formula, space group, functional, result
MnCa₃I₈, No. 166, r2SCAN+U+rVV10, Mn spin moment magnitude (with SOC) 4.66 μ_B
V₂RbCs₃Br₉, No. 12, r2SCAN+U+rVV10, electron density-of-states effective mass 12 m₀; effective density of states at the conduction band edge at 300 K 1e+21 cm⁻³; energy offset of the next same-spin conduction band 1.88 eV; effective hole mass 24 m₀; hole DOS mass mdh 8.6 m₀; valence-band effective DOS at 300 K 6.3e+20 cm⁻³